{"compound": "TiZrSe₂Te₂", "system": "two-dimensional structure", "method": "GGA-PBE", "lattice constant a [Å]": 3.775, "lattice parameter b [Å]": 6.546, "thickness t measured between outermost atomic centres [Å]": 3.366}
{"compound": "Ge₂Si₃C₃Sn₂", "space_group": "P3m1, trigonal", "system": "Al_Ge defect (4-fold site), 16.7% Al substitution", "method": "GGA-PBEsol", "lattice constant a [Å]": 3.567, "lattice parameter c [Å]": 15.08, "mean dopant-site bond length (CN = 4) [Å]": 2.352, "ΔV_atom/V_atom [%]": 0.072}